{"formula": "GaN (gallium nitride)", "case": "Be(Ga)-Vac(N) associate, charge +1, spin 1/2, about C3v symmetry, nucleus: Ga with 4 N at 1.94 to 1.95 Å, 3.22 Å from the atom with the most spin", "xc": "r2SCAN on HSE06 geometries", "remark": "this charge is never the stable one", "⁶⁹Ga quadrupole coupling constant [MHz]": -3.43, "∫(ρ↑ − ρ↓) dV over the atom's Voronoi cell [electrons]": 0.002}